Calculated properties

Compound & Symmetry & Functional & Elastic Debye temperature [K] \\
\hline
Mg$_3$Cd$_2$ZnS$_6$ & P$\bar{4}$m2 & BEEF-vdW & 292.6 \\